single V adatom on a free-standing pristine 1H-MoTe2 monolayer (where it lands) was studied in r2SCAN+rVV10, where its Bader charge of V equals 0.77 e, its Hirshfeld atomic spin moment, V equals 3.37 μB, its net spin moment equals 5 μB, its shortest V–Te interatomic distance equals 2.60 angstrom and its shortest V–Mo interatomic distance equals 3.12 angstrom.
An I atom (bonded to Si; accepting 2 H bonds from O; one of 2 alike) of intact adsorbed SiH2I2 on hydroxylated α-Al2O3(0001) surface with 15.3 bridging OH groups per nm² (coverage 0.73 per nm²) was studied in HSE06 ΔSCF on r2SCAN+rVV10 geometries (remark: not checked against measurements), where its I 3d5/2 core-level shift with respect to Si-bound I in gaseous SiH2I2 equals -3.40 eV.
Within LAK + Boltzmann transport with a constant mean free path, Lu3Ru (Pnma) (r2SCAN structure, axes c < a < b) (remark: not checked against measurements) is found to have a three-axis-averaged transverse orbital Δρ/ρ(0) at Bℓ = 100 T nm (ℓ the mean free path) of 4.7 %, a three-axis-averaged transverse orbital Δρ/ρ(0) at Bℓ = 1000 T nm (ℓ the mean free path) of 110 %, an ordinary (orbital) longitudinal magnetoresistance averaged over three axes at a field–mean-free-path product of 100 T nm of 2.5 % and an ordinary (orbital) longitudinal magnetoresistance averaged over three axes at a field–mean-free-path product of 1000 T nm of 46 %.
An O atom (bonded to 2 In and 1 Ga at 1.84 to 2.22 Å) in amorphous multicomponent oxide with In, Ga and Zn cations in a mole ratio of 2:2:1 (defect-free, quenched sample 6) was studied in r²SCAN (remark: such values missed their lab check; a learned potential made the glass), where its ¹⁷O QCC (C_Q) equals 5.01 MHz and its asymmetry parameter of the nuclear quadrupole interaction equals 0.16.
Within optB88-vdW//r2SCAN+rVV10, the reaction HfCp(NMe2)3 → Hf(C5H5)(NMe2)2* + NMe2* (HfCp(NMe2)3 = (cyclopentadienyl)tris(dimethylamido)hafnium) at a full inhibitor layer of CF3COOH (bound by CF3COOH → C2O2F3* + ½ H2; 6.3 per nm²) on clean (0001) facet of Ru (1.57 nm² cell) (remark: not checked against measurements; a surface atom is drawn up, over an unknown barrier; its electronic state is in doubt; the top may be a constrained point on the way into the layer) is found to have a ΔE_TS (vs. separated reactants) of 5.43 eV and a change in transition-state energy due to the inhibitor (inhibited − uninhibited, most favorable site on each) of 7.13 eV.
Hf0.5Zr0.5O2 with the monoclinic P21/c structure, Er acceptors on 12.5% of the cation sublattice, O-site vacancies (3.12%) providing charge compensation (stress-free, one quasi-random Hf14Zr14Er4O62 cell) was studied in HSE06 (remark: not checked against measurements; 4f levels left out), where its computed band-gap energy (counting any defect levels) equals 5.20 eV.
Within rev-vdW-DF2, WS2 (3 ML, layer sequence AbA BcB CbC) (sites lettered from the bottom, anions in capitals) (remark: not checked against measurements) is found to have a vacuum-aligned VBM (upper-side vacuum) of -5.447 eV and a vacuum-aligned CBM (top-side vacuum reference) of -4.243 eV.
Within transition-state theory with Eckart tunneling on ωB97M-V//ωB97X-D3(BJ), the homogeneous gas reaction in which SiH2I2 and BH3 swap ligands to yield SiH3I and BH2I (remark: not checked against measurements) is found to have a high-pressure-limit log₁₀(reaction efficiency per collision) at 100 °C of -10.7, a high-pressure-limit log₁₀(reaction efficiency per collision) at 200 °C of -9.3, a high-pressure-limit log₁₀(reaction efficiency per collision) at 300 °C of -8.4 and a high-pressure-limit log₁₀(reaction efficiency per collision) at 400 °C of -7.8.
An O atom (bonded to 1 In and 2 Ga; 3.16 Å from the defect) at interstitial H (charge -1; as H on metal; nearest metals In at 1.9 Å, In at 2.0 Å, Ga at 2.6 Å, In at 2.9 Å and Ga at 3.4 Å) in amorphous ternary oxide containing indium and gallium in a mole ratio of 1 to 1 was studied in r²SCAN (remark: not checked against measurements; a learned potential made the glass; usually not the lowest form at this charge; includes a lasting rearrangement of the glass; without the cell's charged background, about 0.2 eV higher per unit of positive charge; with the core hole its sign may differ), where its initial-state O 1s core-level binding energy shift relative to the O average in the defect-free film equals 0.15 eV and its defect-induced initial-state shift in the O 1s binding energy of the same atom equals 0.15 eV.
F atom loss from gaseous IrH2F to form IrH2 was studied in ωB97M-V//ωB97X-D3(BJ) (remark: not checked against measurements), where its bond cleavage energy at 0 K equals 4.06 eV.
Within r2SCAN+rVV10//rev-vdW-DF2, *CCH2CH2CCCH2CHC + *O → *CCH2CH2CCCHCHC + *OH on Ir(111) (remark: not checked against measurements) is found to have an energy change of the surface reaction, each species adsorbed on its own of 0.40 eV.
Within r2SCAN+rVV10, one H2 molecule in fluorinated silica glass (SiOF) at 7 at.% F (simulated as Si36F8O68) (at one cell's lowest site, centred 3.13 Å from the nearest atom of the undisturbed glass, closest contact H to O 2.97 Å, at rest) (remark: the glass is a bond-switching model) is found to have a net Bader charge on the molecule of 0.01 e, a guest molecule bond length of 0.746 angstrom, a maximum atomic displacement of the glass of 0.03 angstrom and a deformation energy of the glass of 0.00 eV.